DFT-r2SCAN gives the Cr-Fe-Ru compound CrFe₃Ru₄ in P4/mmm a net magnetic moment μ of 0.0 Bohr magnetons per atom.

DFT-r2SCAN gives the Zr-Co-Zn compound Zr₃CoZn in Pmc2₁ a net magnetic moment μ of 0.0 Bohr magnetons per atom.

DFT-r2SCAN predicts that MoFeSi in Pnma has a net magnetic moment μ of 0.0 Bohr magnetons per atom.

DFT-r2SCAN gives the Mn-Pd compound MnPd₈ in P-1 a net magnetic moment μ of 0.8 Bohr magnetons per atom.

r2SCAN+rVV10 gives the Sc-Ag-Ga-Bi compound ScAg₃GaBi₃ in P6₃/mmc a net magnetic moment μ of 0.0 Bohr magnetons per atom.

DFT-r2SCAN predicts that magnesium niobium silicide (MgNb₂Si) in C2/m has a net magnetic moment μ of 0.0 Bohr magnetons per atom.

DFT-r2SCAN predicts that barium tantalum oxide (Ba₈Ta₇O₂₄) in P3m1 has a net magnetic moment μ of 0.0 Bohr magnetons per atom.

DFT-HSE06 gives Zn2SiO4 in R-3 a net magnetic moment μ of 0.0 Bohr magnetons per atom.